Calculated properties

Si-Ge bond breaking by H2O in the water-solvated SiH$_3$-GeH$_3$ cluster model of SiGe (extra explicit H2O: 3, medium: pure water, path: associative, not the lowest found) was studied in ωB97M-V/SMD//B3LYP-D4 (remark: this method missed its lab check; rough, as a constrained structure stands in for a saddle; ωB97M-V's barriers for Ge and SiGe are far above those from measured etch rates), where its Gibbs free energy barrier at 25 °C (largest rise from the reactants or any preceding minimum) equals 118.5 kJ/mol.
the hydrolysis of the Si–O bond in SiH$_3$–OSiH$_3$ (hydrogen silsesquioxane cluster model) in water (neat H₂O, associative path, 3 added explicit H₂O) was studied in PBE0-D3(BJ)/SMD//B3LYP-D4 (remark: this method missed its lab check), where its Gibbs free energy barrier at 25 °C (largest rise from the reactants or any preceding minimum) equals 79.4 kJ/mol and its log10(k$_{Eyring}$/s⁻¹) per bond at 25 °C in pure water equals -1.1.
the aqueous cleavage of the Si-Si bond of Si(SiH3)(PH2)(OH)-SiH3 (a cluster model of silicon with phosphorus) by F⁻ (3 extra explicit H2O, [etchant] = 1 M, associative alternative to the lowest pathway found) was studied in ωB97M-V/SMD//B3LYP-D4 (remark: this method missed its lab check), where its Gibbs free energy barrier at 25 °C (largest rise from the reactants or any preceding minimum) equals 65.9 kJ/mol.
the aqueous oxidation of the Ge-Ge bond of GeF3-GeH3 (a cluster model of germanium) by peracetic acid (3 further explicit waters, etchant at 1 mol/L, multistep oxidation) was studied in ωB97M-V/SMD//B3LYP-D4 (remark: this method missed its lab check; B3LYP-D4 and ωB97M-V disagree, so the saddle may be misplaced; ωB97M-V's barriers for Ge and SiGe are far above those from measured etch rates), where its Gibbs free energy barrier at 25 °C (largest rise from the reactants or any preceding minimum) equals 78.0 kJ/mol, its log10 of the reaction rate per bond in 1/s from the Eyring equation at 25 °C with 1 M etchant equals -0.9 and its log10 of the bimolecular Eyring rate constant per bond (L mol⁻¹ s⁻¹, 25 °C, dilute limit) equals -0.9.
the aqueous cleavage of the Si-O bond of Si(OH)3-OAs(OH)2 (a cluster model of arsenic-doped oxide) by water (neat H₂O, associative path, 3 added explicit H₂O) was studied in LC-ωPBE-D3(BJ)/SMD//B3LYP-D4 (remark: this method missed its lab check), where its Gibbs free energy barrier at 25 °C (largest rise from the reactants or any preceding minimum) equals 75.7 kJ/mol and its log10(k$_{Eyring}$/s⁻¹) per bond at 25 °C in pure water equals -0.5.
Within PBE0-D3(BJ)/SMD//B3LYP-D4, OH⁻-induced Si–Si cleavage of Si(OH)F$_2$-SiH$_3$ in water (cluster model for Si) (with 3 extra explicit water molecules and 1 M etchant, via an associative route) (remark: this method missed its lab check) is found to have a Gibbs free energy barrier at 25 °C (largest rise from the reactants or any preceding minimum) of 50.1 kJ/mol and a log10 of the reaction rate per bond in 1/s from the Eyring equation at 25 °C with 1 M etchant of 4.0.
the Si–N scission reaction between F⁻ and a water-solvated silicon nitride cluster (Si(NH$_2$)F$_2$-NH$_2$) (with 3 extra explicit water molecules and 1 M etchant, via an associative route) was studied in ωB97M-V/C-PCM//B3LYP-D4 (remark: this method missed its lab check; ωB97M-V's Si-N barriers are far below those from measured etch rates), where its Gibbs free energy barrier at 25 °C (largest rise from the reactants or any preceding minimum) equals 52.0 kJ/mol and its log10 of the reaction rate per bond in 1/s from the Eyring equation at 25 °C with 1 M etchant equals 3.7.
Within PBE0-D3(BJ)/SMD//B3LYP-D4, the aqueous cleavage of the Si-Cl bond of Si(OSiH3)(OH)2-Cl (a cluster model of SiO2 with leftover Cl) by F⁻ (with 3 extra explicit water molecules and 1 M etchant, via an associative route) (remark: this method missed its lab check) is found to have a Gibbs free energy barrier at 25 °C (largest rise from the reactants or any preceding minimum) of 30.6 kJ/mol and a log10 of the reaction rate per bond in 1/s from the Eyring equation at 25 °C with 1 M etchant of 7.4.